First-principles data

Calculations on a surface As atom (bonded to 2 Ga and As; level with the surface's top heavy atom; one of 4 alike) of GaAs(100)-(2×2), ending in As dimers with one H each with PBEsol ΔSCF on r2SCAN+rVV10 geometries (remark: its lab check passed, but had no case like this) yield a core-level As 3d5/2 binding-energy shift (relative to the substrate's own line) of 0.07 eV.